1. ScTa4B4C (Immm): DFT (PBE) theoretical density 11.71 g/cc, atomization energy per atom 7.71 eV atom⁻¹, total DOS at the Fermi energy 0.25 per eV per atom
2. BaMnIn2O5 (I4/mcm): DFT (r2SCAN) theoretical density 7.08 g/cc, formation energy with respect to competing phases 252 meV atom⁻¹, atomization energy per atom 4.59 eV atom⁻¹
3. Cu4ZnZr2 (R-3m, rhombohedral): DFT (r2SCAN) theoretical density 7.84 g/cc, formation energy with respect to competing phases 50 meV atom⁻¹, atomization energy per atom 4.23 eV atom⁻¹, total DOS at the Fermi energy 0.66 per eV per atom
4. Si7O5(BO3)6 (P1): DFT (r2SCAN) theoretical density 1.77 g/cc, formation energy with respect to competing phases 32 meV atom⁻¹, atomization energy per atom 6.54 eV atom⁻¹
5. InSc2Zr6 (P3m1, trigonal): DFT (r2SCAN) theoretical density 5.98 g/cc, atomization energy per atom 5.05 eV atom⁻¹, total DOS at the Fermi energy 0.84 per eV per atom
6. Co3Sc2Si (P6_3/mmc, hexagonal): DFT (r2SCAN) theoretical density 5.90 g/cc, formation energy with respect to competing phases 15 meV atom⁻¹, atomization energy per atom 5.00 eV atom⁻¹, total DOS at the Fermi energy 0.68 per eV per atom
7. CsNiScTe3 (Cmcm, orthorhombic): DFT (r2SCAN) theoretical density 5.15 g/cc, atomization energy per atom 3.70 eV atom⁻¹, total DOS at the Fermi energy 0.228 per eV per atom
8. Al3Au2Mg3Pt (P-62m, hexagonal): DFT (r2SCAN) theoretical density 7.82 g/cc, atomization energy per atom 3.81 eV atom⁻¹, total DOS at the Fermi energy 0.40 per eV per atom
9. Ac3NS3 (C2/m, monoclinic): DFT (r2SCAN) theoretical density 6.66 g/cc, formation energy with respect to competing phases 109 meV atom⁻¹, atomization energy per atom 5.64 eV atom⁻¹
10. BeCaF6K2 (Fm-3m, cubic): DFT (PBE) theoretical density 2.98 g/cc, formation energy with respect to competing phases 166 meV atom⁻¹, atomization energy per atom 4.59 eV atom⁻¹
11. TaSi2 (I4/mmm): DFT (r2SCAN) theoretical density 9.05 g/cc, atomization energy per atom 6.14 eV atom⁻¹, total DOS at the Fermi energy 0.26 per eV per atom [expt.: TaSi2 (P6222): density = 9.2 g/cm³]
12. AgCuGa2Se2Te2 (C2, monoclinic): r2SCAN+rVV10 theoretical density 5.86 g/cc, formation energy with respect to competing phases 34 meV atom⁻¹, atomization energy per atom 3.37 eV atom⁻¹
13. Pb2ZnWO6 (Cm): r2SCAN+rVV10 theoretical density 9.56 g/cc, atomization energy per atom 5.18 eV atom⁻¹
14. F3MoNa3O3 (R3, rhombohedral): DFT (r2SCAN) theoretical density 3.42 g/cc, formation energy with respect to competing phases -22 meV atom⁻¹, atomization energy per atom 4.64 eV atom⁻¹
15. As2LaPt2 (P4/nmm, tetragonal): DFT (r2SCAN) theoretical density 11.38 g/cc, formation energy with respect to competing phases 69 meV atom⁻¹, atomization energy per atom 5.23 eV atom⁻¹, total DOS at the Fermi energy 0.26 per eV per atom
16. CoSiTh (I4_1md, tetragonal): DFT (r2SCAN) theoretical density 9.16 g/cc, formation energy with respect to competing phases 58 meV atom⁻¹, atomization energy per atom 5.73 eV atom⁻¹, total DOS at the Fermi energy 0.68 per eV per atom